Simulation summary

cobalt [Fm-3m, #225], H_i migration, 1 bar H2 atmosphere, ferromagnetically ordered, over-barrier hopping only, extrapolated from the dilute regime assuming no compound forms
functional: RPBE + harmonic transition-state theory
remark: this method missed its lab check on activation energies
log₁₀[Φ/(atoms m⁻¹ s⁻¹)] at 100 °C: 9.0
log₁₀[Φ/(atoms m⁻¹ s⁻¹)] at 400 °C: 13.6
log₁₀[Φ/(atoms m⁻¹ s⁻¹)] at 800 °C: 15.8

Al3Sc [Pm-3m], C migration by the interstitial mechanism, under 1 bar each of CH4 and H2, as if the solution stayed dilute and no compound formed
functional: r2SCAN+rVV10 + harmonic transition-state theory on rescaled r2SCAN geometries and vibrations
remark: not checked against measurements
log₁₀[Φ/(atoms m⁻¹ s⁻¹)] at 100 °C: -22.3
log₁₀[Φ/(atoms m⁻¹ s⁻¹)] at 400 °C: 0.3
log₁₀[Φ/(atoms m⁻¹ s⁻¹)] at 800 °C: 11.0

IrAl [Pm-3m, #221], P_i migration, at 1 bar P2, assuming a dilute solution and no compound formation
functional: PBEsol + harmonic transition-state theory on rescaled r2SCAN geometries and vibrations
remark: not checked against measurements; the real crystal is probably full of vacancies, unlike this ideal one; the small cell strains the interstitial, raising its energy; the small cell strains the saddle, raising its energy
log₁₀[Φ/(atoms m⁻¹ s⁻¹)] at 100 °C: -62.5
log₁₀[Φ/(atoms m⁻¹ s⁻¹)] at 400 °C: -26.8
log₁₀[Φ/(atoms m⁻¹ s⁻¹)] at 800 °C: -10.1

NiSi [Pnma], B migration by the interstitial mechanism, in the fastest direction, along [100], under 1 bar each of B2H6 and H2, as if the solution stayed dilute and no compound formed
functional: r2SCAN+rVV10 + harmonic transition-state theory on rescaled r2SCAN geometries and vibrations
remark: not checked against measurements; a lower path may have been missed
log₁₀[Φ/(atoms m⁻¹ s⁻¹)] at 100 °C: -11.8
log₁₀[Φ/(atoms m⁻¹ s⁻¹)] at 400 °C: 5.9
log₁₀[Φ/(atoms m⁻¹ s⁻¹)] at 800 °C: 14.3